Simulation summary

compound, case, method, remark, harmonic wavenumber [cm-1]
"hydroxylated α-cristobalite SiO₂(101) (single silanols, 4.9 OH/nm²)", "band of the bend of NH bonded to C and Hf (the lower in wavenumber of 2 such; one mode per cell) at the reacting site after the step O-HfCl3* + MeNH2 → O-HfCl2(NHMe)* + HCl (earlier: HfCl4 binds at O-H and loses Cl as HCl), 1.6 nm² cell", rev-vdW-DF2, "such values missed their lab check in r2SCAN+rVV10; the product may have lower forms; less sure, as it couples to atoms that were held", 539